DFT results

transition-state theory on HSE06-D3(BJ)//r2SCAN+rVV10 run on a-SiO2 slab with 4.1 surface OH per nm², reaction O-H* + Ru(EtCp)2 → O-Ru(EtCp)* + EtCpH (Ru(EtCp)2 = bis(ethylcyclopentadienyl)ruthenium) at a full inhibitor layer of hexamethyldisilazane (bound by SiMe3(NHSiMe3) + H* → SiC3H9* + SiC3H11N; 2.8 per nm²), lateral cell area 1.45 nm², under 10 Pa of gas (remark: not checked against measurements; from a constrained structure, not a true saddle; one patch of a glass that a learned potential made; the slab has a lower form; with estimated vibrations) finished: log10 of the surface reaction rate constant relative to the adsorbed state, k in s⁻¹, T = 250 °C = -45.0